Calculated properties

| Formula | Symmetry | Method | Static refractive index n(0) | High-frequency dielectric constant ε_∞ | 589 nm refractive index | Double refraction at long wavelengths | Birefringence value (Δn) at λ = 589 nm | Threshold energy for direct absorption of 1 per micrometer [eV] |
|---|---|---|---|---|---|---|---|---|
| Li2Ba2BiP (lithium barium bismuth phosphide) | P-6m2, #187 | r2SCAN+rVV10 shifted to the HSE06 gap | 2.94 | 8.64 | 3.75 | 0.179 | 0.006 | 1.47 |